DFT results

- In₂Al₂Ga₂Te₅Se in Cm: MS-B86bl (remark: doubtful: it includes the strain energy of another functional's geometry) formation energy referenced to the Cm phases of In₂Ga₄Te₅Se and In₂Al₄Te₅Se 3.343 meV per atom